Simulation summary

SevenNet-0+D3(BJ) (machine-learned potential) predicts that CsLaS2 (R-3m, No. 166) (cell parameters taken from CsErS2) has a lowest optical phonon at the zone centre (negative if imaginary) of 69.63 cm⁻¹. PBEsol predicts that HgTl2PbCl4 (C2/m, No. 12) has a volume of 29.5 Å³ per atom. r2SCAN gives BaMgOPo (P6_3mc, No. 186) a formation energy of -2.01 eV per atom. PBEsol gives fluorite-type NiSi2 (biaxial ε∥ = +0.75%, (110) plane) (remark: without LO-TO splitting) a highest zone-center phonon frequency of 333 cm⁻¹.